r2SCAN+rVV10 run on Zn/Mo co-substituted wurtzite GaN with cation-site fractions of 25% Zn and 8.33% Mo, cell and ions relaxed to zero stress, single Ga32Zn12Mo4N48 SQS cell (remark: an electronic state is unsure) finished: average internal structural parameter u = 0.3758